- tetragonal TaNaO3: DFT (PBEsol) (remark: without LO-TO splitting) highest Γ-point phonon frequency 909 cm⁻¹
- ordered Ge0.5Si0.5O2 in C2, under 12 GPa: SCAN computed lowest direct band-gap energy E_dir 4.868 eV